Computed values

r2SCAN shifted to the HSE06 gap gives orthorhombic Mg2BaS3 (Immm, no. 71) a refractive index at 589 nm (along a) of 2.21, a refractive index at 589 nm (along b) of 2.24 and a refractive index at 589 nm (along c) of 2.22.

r2SCAN+U shifted to the HSE06 gap predicts that rhombohedral In3CoNa3O8 (R-3m, no. 166) has a refractive index at 589 nm (across c) of 2.17 and a refractive index at 589 nm (along c) of 1.95.